compound & system & functional & remark & E$_{seg}$ vs. substitutional solute in bulk Rh (E$_{seg}$ < 0: segregation favored) [eV] \\
\hline
fcc Rh Σ5 (001) twist grain boundary containing Co & one solute per 0.72 nm² of GB, occupying the most loosely packed Rh site & r2SCAN & this method missed its lab check & 0.07 \\